r²SCAN+rVV10 gives tetragonal Ga2SeS2 in #109 an energy above hull of 9 meV/atom, a cohesive energy of 3.75 eV/atom and a density of 3.86 g/cm³.
r²SCAN+U gives monoclinic Rb3Sr2UO6 in #12 a mean phonon frequency (Rb) of 90 cm-1, a mean phonon frequency (Sr) of 146 cm-1, a mean phonon frequency (U) of 148 cm-1 and a mean phonon frequency (O) of 331 cm-1.
DFT-r2SCAN gives triclinic Li3B7O12 in #2 a strongest infrared line of 908 cm-1, a strongest infrared line's intensity of 1903 km/mol, a total infrared intensity of 18553 km/mol and a highest polar longitudinal frequency of 1538 cm-1.
DFT-r2SCAN gives monoclinic Be2Si2AsP3 in #5 (absolute temperature 300 K) a frequency below which heat is carried (50%) of 86 cm-1 and a frequency below which heat is carried (90%) of 179 cm-1.
r²SCAN+rVV10 predicts that triclinic YPSe3S in #2 has a mean on site force constant (Y) of 119 N/m, a mean on site force constant (P) of 310 N/m, a mean on site force constant (Se) of 125 N/m and a mean on site force constant (S) of 149 N/m.
r²SCAN+rVV10 predicts that monoclinic Sr4PBr5 in #12 (absolute temperature 300 K) has a median speed (heat carriers along the best direction) of 1.2 km/s and a median lifetime (heat carriers along the best direction) of 7.1 ps.
r²SCAN+rVV10 and r²SCAN gives monoclinic UO2(H2AsO4)2·H2O in #15 a strongest infrared line of 2972 cm-1, a strongest infrared line's intensity of 6683 km/mol, a total infrared intensity of 22254 km/mol and a highest polar longitudinal frequency of 3758 cm-1.
r²SCAN+U+rVV10 gives triclinic VNICl3 in #2 (absolute temperature 300 K) a frequency below which heat is carried (50%) of 31 cm-1 and a frequency below which heat is carried (90%) of 79 cm-1.